DFT results

When O(i) diffusion in RuTi in No. 221 (under 1 bar each of H2O and H2, as if the solution stayed dilute and no compound formed) is calculated with r2SCAN+rVV10 + harmonic transition-state theory on rescaled r2SCAN geometries and vibrations (remark: not checked against measurements), the log₁₀[Φ/(atoms m⁻¹ s⁻¹)] at 100 °C is -13.8, the log₁₀[Φ/(atoms m⁻¹ s⁻¹)] at 400 °C is 1.6 and the log₁₀[Φ/(atoms m⁻¹ s⁻¹)] at 800 °C is 8.9.
When P(i) diffusion in Al3Ru2 in No. 139 (in the fastest direction, within the (001) plane, under 1 bar of P2, as if the solution stayed dilute and no compound formed) is calculated with r2SCAN+rVV10 + harmonic transition-state theory on rescaled r2SCAN geometries and vibrations (remark: not checked against measurements), the log₁₀[Φ/(atoms m⁻¹ s⁻¹)] at 100 °C is -20.6, the log₁₀[Φ/(atoms m⁻¹ s⁻¹)] at 400 °C is -3.8 and the log₁₀[Φ/(atoms m⁻¹ s⁻¹)] at 800 °C is 4.1.
When I(i) diffusion in TiC (titanium carbide) in No. 225 (at rest I takes a site of C and pushes that atom out, under 1 bar each of HI and H2, as if the solution stayed dilute and no compound formed) is calculated with r2SCAN+rVV10 + harmonic transition-state theory on rescaled r2SCAN geometries and vibrations (remark: not checked against measurements; the small cell strains the interstitial, raising its energy; the small cell strains the saddle, raising its energy; a lower path may have been missed), the log₁₀[Φ/(atoms m⁻¹ s⁻¹)] at 100 °C is -193.7, the log₁₀[Φ/(atoms m⁻¹ s⁻¹)] at 400 °C is -99.5 and the log₁₀[Φ/(atoms m⁻¹ s⁻¹)] at 800 °C is -55.6.
When H(i) diffusion in WN (tungsten mononitride) in No. 221 (no tunneling, under 1 bar of H2, as if the solution stayed dilute and no compound formed) is calculated with PBEsol + harmonic transition-state theory on rescaled r2SCAN geometries and vibrations (remark: not checked against measurements; beyond the dilute limit, so only a formal value), the log₁₀[Φ/(atoms m⁻¹ s⁻¹)] at 100 °C is -0.5.
We ran PBEsol + harmonic transition-state theory on rescaled r2SCAN geometries and vibrations on S(i) diffusion in ZrN (zirconium nitride) in No. 225 (at rest S takes a site of N and pushes that atom out, under 1 bar each of H2S and H2, as if the solution stayed dilute and no compound formed) (remark: not checked against measurements; the lowest interstitial has a host atom off its site, which may take a high barrier to reach; in the undisturbed crystal it would dissolve less, bind to vacancies much more strongly and perhaps move faster; the small cell strains the interstitial, raising its energy; the small cell strains the saddle, raising its energy; a lower path may have been missed) and found that its log₁₀[Φ/(atoms m⁻¹ s⁻¹)] at 100 °C is -100.0, its log₁₀[Φ/(atoms m⁻¹ s⁻¹)] at 400 °C is -46.7 and its log₁₀[Φ/(atoms m⁻¹ s⁻¹)] at 800 °C is -21.8.
When Br(i) diffusion in Ti5Si3 (pentatitanium trisilicide) in No. 193 (in the fastest direction, along [001], under 1 bar of Br2, as if the solution stayed dilute and no compound formed) is calculated with PBEsol + harmonic transition-state theory on rescaled r2SCAN geometries and vibrations (remark: not checked against measurements; one saddle of the network is mostly a move of host atoms, with an assumed prefactor; beyond the dilute limit, so only a formal value), the log₁₀[Φ/(atoms m⁻¹ s⁻¹)] at 100 °C is -12.7 and the log₁₀[Φ/(atoms m⁻¹ s⁻¹)] at 400 °C is 0.2.
We ran RPBE + harmonic transition-state theory on rescaled r2SCAN geometries and vibrations on Br(i) diffusion in W (tungsten) in No. 223 (under 1 bar each of HBr and H2, as if the solution stayed dilute and no compound formed) (remark: not checked against measurements; the small cell strains the saddle, raising its energy) and found that its log₁₀[Φ/(atoms m⁻¹ s⁻¹)] at 100 °C is -122.4, its log₁₀[Φ/(atoms m⁻¹ s⁻¹)] at 400 °C is -60.4 and its log₁₀[Φ/(atoms m⁻¹ s⁻¹)] at 800 °C is -31.6.
When F(i) diffusion in N6Ta5 in No. 193 (in the fastest direction, along [001], under 1 bar each of HF and H2, as if the solution stayed dilute and no compound formed) is calculated with r2SCAN+rVV10 + harmonic transition-state theory on rescaled r2SCAN geometries and vibrations (remark: not checked against measurements; the real crystal is probably full of vacancies, unlike this ideal one; one saddle of the network is mostly a move of host atoms, with an assumed prefactor), the log₁₀[Φ/(atoms m⁻¹ s⁻¹)] at 100 °C is -48.8, the log₁₀[Φ/(atoms m⁻¹ s⁻¹)] at 400 °C is -19.4 and the log₁₀[Φ/(atoms m⁻¹ s⁻¹)] at 800 °C is -5.8.
When S(i) diffusion in IrSi (iridium monosilicide) in No. 62 (on the way S takes a site of Si and pushes that atom out, in the fastest direction, along [001], under 1 bar each of H2S and H2, as if the solution stayed dilute and no compound formed) is calculated with RPBE + harmonic transition-state theory on rescaled r2SCAN geometries and vibrations (remark: not checked against measurements; one saddle of the network is mostly a move of host atoms, with an assumed prefactor), the log₁₀[Φ/(atoms m⁻¹ s⁻¹)] at 100 °C is -45.2, the log₁₀[Φ/(atoms m⁻¹ s⁻¹)] at 400 °C is -16.3 and the log₁₀[Φ/(atoms m⁻¹ s⁻¹)] at 800 °C is -2.8.
We ran RPBE + harmonic transition-state theory on rescaled r2SCAN geometries and vibrations on B(i) diffusion in AlNTi2 in No. 194 (in the fastest direction, within the (001) plane, under 1 bar each of B2H6 and H2, as if the solution stayed dilute and no compound formed) (remark: not checked against measurements) and found that its log₁₀[Φ/(atoms m⁻¹ s⁻¹)] at 100 °C is 1.8 and its log₁₀[Φ/(atoms m⁻¹ s⁻¹)] at 400 °C is 13.1.
When S migration by the interstitial mechanism in Ta2N in P-31m (at rest S takes a site of N and pushes that atom out, in the fastest direction, within the (001) plane, under 1 bar of S2, as if the solution stayed dilute and no compound formed) is calculated with r2SCAN+rVV10 + harmonic transition-state theory on rescaled r2SCAN geometries and vibrations (remark: not checked against measurements; the lowest interstitial has a host atom off its site, which may take a high barrier to reach; in the undisturbed crystal it would dissolve less, bind to vacancies more strongly and perhaps move faster; one saddle of the network is mostly a move of host atoms, with an assumed prefactor; reaching this path from the most stable site may cost more), the log₁₀[Φ/(atoms m⁻¹ s⁻¹)] at 100 °C is -33.4, the log₁₀[Φ/(atoms m⁻¹ s⁻¹)] at 400 °C is -10.9 and the log₁₀[Φ/(atoms m⁻¹ s⁻¹)] at 800 °C is -0.4.
We ran r2SCAN + harmonic transition-state theory on F(i) diffusion in N5Ta4 in No. 87 (on the way F takes a site of N and pushes that atom out, in the fastest direction, along [001], under 1 bar each of HF and H2, as if the solution stayed dilute and no compound formed) (remark: not checked against measurements; one hop wasn't confirmed by a DFT saddle, so a barrier may be higher) and found that its log₁₀[Φ/(atoms m⁻¹ s⁻¹)] at 100 °C is -58.6, its log₁₀[Φ/(atoms m⁻¹ s⁻¹)] at 400 °C is -24.5 and its log₁₀[Φ/(atoms m⁻¹ s⁻¹)] at 800 °C is -8.6.